the product complex of the gas-phase ligand exchange Ir(CH3)F5 + Al(CH3)3 → Ir(CH3)2F4 + Al(CH3)2F, quartet by ωB97X-D3(BJ) => α minus β electron population on the first reactant's atoms 1.96
intermediate formed when RhHCl<sub>2</sub> undergoes gas-phase ligand exchange with BH<sub>3</sub> to yield RhH<sub>2</sub>Cl and BH<sub>2</sub>Cl, triplet, with both the old and the new bonds, off the path by ωB97X-D3(BJ) => α minus β electron population on the first reactant's atoms 1.80